With MACE-MPA-0+D3(BJ) (machine-learned potential), we obtain for N (space group C222$_{1}$, no. 20) (at 1 GPa) a cell volume per atom of 20.3 Å^3/atom.

Calculations on Sc2ZnO4 (space group R3m) with PBEsol yield a cell volume per atom of 12.1 Å^3/atom.

Calculations on InGaBAlP4 (space group Pm) (-3.6% uniaxial strain along [001]) with LDA yield a cell volume per atom of 18.4 Å^3/atom.

With HSE06, we obtain for ZrCrGe (space group I4/mmm, no. 139) a cell volume per atom of 16.1 Å^3/atom.

Calculations on Ca$_{2}$AlBiO$_{6}$ (space group R3, no. 146) with MACE-MPA-0 (machine-learned potential) yield a cell volume per atom of 13.2 Å^3/atom.

With MACE-MPA-0 (machine-learned potential), we obtain for BaPt$_{3}$ (space group R-3m, no. 166) a cell volume per atom of 25.1 Å^3/atom.

Calculations on KRbCdZn$_{2}$Se$_{4}$ (space group Cm, no. 8) with r²SCAN yield a cell volume per atom of 26.8 Å^3/atom.

Calculations on BaSb2B2O7 (space group R32) with PET-OMAD-S (machine-learned potential) yield a cell volume per atom of 13.7 Å^3/atom.

Calculations on Hg4TeS3 (space group P-43m) with SOGGA11 yield a cell volume per atom of 31.1 Å^3/atom.

With PBEsol, we obtain for MnRhPtAl (space group F-43m, no. 216) a cell volume per atom of 13.8 Å^3/atom.

Calculations on CsBi$_{2}$F$_{7}$ (space group Cmmm, no. 65) with optB88-vdW yield a cell volume per atom of 20.2 Å^3/atom.

With r2SCAN+SOC, we obtain for Pt$_{5}$AlGe (space group P4/mmm, no. 123) a cell volume per atom of 15.5 Å^3/atom.

With HISS, we obtain for ZnRhF$_{6}$ (space group R-3, no. 148) ((0001) plane strained biaxially by +0.8%) a cell volume per atom of 13.1 Å^3/atom.

Calculations on KNa2N9 (space group C2/m) with PBEsol yield a cell volume per atom of 16.2 Å^3/atom.

Calculations on Al$_{5}$N$_{2}$P$_{3}$ (space group R3m, no. 160) with r²SCAN yield a cell volume per atom of 16.1 Å^3/atom.

With r2SCAN+SOC, we obtain for Mg$_{2}$ScCu (space group I4/mmm, no. 139) a cell volume per atom of 19.5 Å^3/atom.